We ran HSE06 hybrid DFT on the (001) surface of TaRh2 (Pnma) (8.2 Å film) and found that its WF is 4.25 eV.

When the (10-10) surface of MgY3N (R-3c) (7.9 Å film) is calculated with DFT (PBEsol), the WF is 2.92 eV.

We ran DFT (PBEsol) on F at the O position (F(O)) (next to 2 V) in melilite-type K2CoV2O7 (1 in 14) and found that its M_tot per cell is 5 μ_B and its largest single-site spin moment (m_max) is 2.198 μ_B.

When a neutral Nb-on-Al antisite in AlNbO4 (P2/c) (48-atom cell, from the pure elements) is calculated with MACE-MPA-0 (machine-learned potential), the E_form is 0.34 eV.

We ran r2SCAN+rVV10 on Cr at the Bi position (CrBi) (site 1 of 2) in BiTaO4 (bismuth orthotantalate) (P-1) (1 in 4) and found that its substitutional energy is -1.35 eV.

When Lu at the Sc position (LuSc) in Sc2RuNi (Fm-3m) (1 in 16) is calculated with HSE06 hybrid DFT (remark: doubtful: it includes the strain energy of another functional's geometry), the substitutional energy is 0.42 eV.

We ran BEEF-vdW on Hf12CoPt3 (Fm-3) and found that its V/N is 19.6 Å^3/atom.

When FeSb2O6 (P42/mnm) is calculated with PBEsol+DMFT, the long-time d-shell moment in the paramagnet (maximum over sites) is 3.835 μ_B and the largest equal-time local magnetic moment of any d shell is 3.862 μ_B.

We ran r2SCAN meta-GGA on the (100) surface of BaZnIn3 (I4mm) (7.1 Å film) (remark: doubtful) and found that its D(E) averaged from about 0.2 eV below to about 0.2 eV above EF is 0.645 states/eV per atom.

When Ag at the Cu position (AgCu) in CuSn2S4 (I41/amd) (1 in 4) is calculated with DFT (PBEsol), the D(E) averaged from about 0.4 eV below to about 0.4 eV above EF is 0.389 states/eV per atom.

When Se at the P position (SeP) in YNiP2 (I-4m2) (1 in 18) is calculated with GAM, the substitutional energy is 0.54 eV.

We ran HISS on the (11-20) surface of MgTi5 (P-6m2) (4.4 Å film) and found that its calculated Eg is 0.00 eV.